First-principles data

compound  symmetry  case  functional  mean distance from Cl to its 3 nearest neighbours [Å]
LaBrClI  P-1, no. 2  2/2 SL  HSE06 hybrid DFT  2.985